AlAuMg2Te4 (space group I-42m), at 1.5 GPa by r2SCAN (remark: without LO-TO splitting) → highest zone-center phonon frequency 318 cm-1